Formula & Method & Valence offset (film less substrate) [eV] & Conduction offset (film less substrate) [eV] \\
\hline
F-43m Li2AgSb(110) on Fd-3m Ge(110) & r²SCAN+rVV10 with HSE06 band edges & 0.263 & 0.257 \\